Computed values

At the PET-OMat-S (machine-learned potential) level, tetragonal Ag₈Al [I4/mmm] shows a C44 of 35.52 GPa, an isotropic Poisson ratio (VRH) of 0.384, a polycrystalline longitudinal sound velocity of 3.553 km s⁻¹, a transverse sound velocity v_t of the polycrystalline aggregate of 1.542 km s⁻¹ and a θ_D from the mean sound velocity of 199.7 K.
At the MACE-MPA-0 (machine-learned potential) level, trigonal Mg₄Pb [P3̄m1] shows a C44 of 11.47 GPa, an isotropic Poisson ratio (VRH) of 0.344, a polycrystalline longitudinal sound velocity of 3.663 km s⁻¹, a transverse sound velocity v_t of the polycrystalline aggregate of 1.784 km s⁻¹ and a θ_D from the mean sound velocity of 204.8 K.
According to PET-OMat-S+D3(BJ) (machine-learned potential), rhombohedral MgCd₂Zn₄Te₇ [R3m] has a C44 of 14.09 GPa, an isotropic Poisson ratio (VRH) of 0.331, a polycrystalline longitudinal sound velocity of 3.445 km s⁻¹, a transverse sound velocity v_t of the polycrystalline aggregate of 1.731 km s⁻¹ and a θ_D from the mean sound velocity of 184.7 K.
According to DFT (LDA), trigonal HgAsSb [P3m1] has a C44 of 33.32 GPa, an isotropic Poisson ratio (VRH) of 0.332, a polycrystalline longitudinal sound velocity of 3.299 km s⁻¹, a transverse sound velocity v_t of the polycrystalline aggregate of 1.654 km s⁻¹ and a θ_D from the mean sound velocity of 192.1 K.
At the MACE-MPA-0 (machine-learned potential) level, tetragonal Ni₅Pd₂Zn [I4/mmm] shows a C44 of 111.0 GPa, an isotropic Poisson ratio (VRH) of 0.318, a polycrystalline longitudinal sound velocity of 5.308 km s⁻¹, a transverse sound velocity v_t of the polycrystalline aggregate of 2.743 km s⁻¹ and a θ_D from the mean sound velocity of 395.1 K.
According to PET-MAD-S 1.6 (machine-learned potential), tetragonal Mg₂Sc₂Hf [I4/mmm] has a C44 of 48.42 GPa, an isotropic Poisson ratio (VRH) of 0.278, a polycrystalline longitudinal sound velocity of 4.381 km s⁻¹, a transverse sound velocity v_t of the polycrystalline aggregate of 2.429 km s⁻¹ and a θ_D from the mean sound velocity of 281.5 K.
At the MACE-MPA-0 (machine-learned potential) level, TaVNi12Ga2 [I4/mmm] shows a C44 of 125.3 GPa, an isotropic Poisson ratio (VRH) of 0.291, a polycrystalline longitudinal sound velocity of 5.810 km s⁻¹, a transverse sound velocity v_t of the polycrystalline aggregate of 3.155 km s⁻¹ and a θ_D from the mean sound velocity of 462.8 K.
According to MACE-MPA-0 (machine-learned potential), Mn7Ru [I4/mmm] (remark: not the ground state) has a C44 of 115.6 GPa, an isotropic Poisson ratio (VRH) of 0.282, a polycrystalline longitudinal sound velocity of 5.221 km s⁻¹, a transverse sound velocity v_t of the polycrystalline aggregate of 2.876 km s⁻¹ and a θ_D from the mean sound velocity of 420.8 K.
According to PET-OMat-S (machine-learned potential), hexagonal VNi₃ [P6₃/mmc] has a C44 of 77.34 GPa, an isotropic Poisson ratio (VRH) of 0.303, a polycrystalline longitudinal sound velocity of 6.291 km s⁻¹, a transverse sound velocity v_t of the polycrystalline aggregate of 3.344 km s⁻¹ and a θ_D from the mean sound velocity of 498.1 K.
At the SevenNet-l3i5 (machine-learned potential) level, TaNbNi [P4/nmm] shows a C44 of 43.65 GPa, an isotropic Poisson ratio (VRH) of 0.409, a polycrystalline longitudinal sound velocity of 4.918 km s⁻¹, a transverse sound velocity v_t of the polycrystalline aggregate of 1.933 km s⁻¹ and a θ_D from the mean sound velocity of 259.6 K.
According to SevenNet-l3i5 (machine-learned potential), Ca2In3MnS8 [R-3m] has a C44 of 8.68 GPa, an isotropic Poisson ratio (VRH) of 0.424, a polycrystalline longitudinal sound velocity of 4.342 km s⁻¹, a transverse sound velocity v_t of the polycrystalline aggregate of 1.577 km s⁻¹ and a θ_D from the mean sound velocity of 184.2 K.
According to SevenNet-0 (machine-learned potential), Ir2Cu4Al9 [P-3m1] has a C44 of 18.99 GPa, an isotropic Poisson ratio (VRH) of 0.420, a polycrystalline longitudinal sound velocity of 4.747 km s⁻¹, a transverse sound velocity v_t of the polycrystalline aggregate of 1.760 km s⁻¹ and a θ_D from the mean sound velocity of 239.2 K.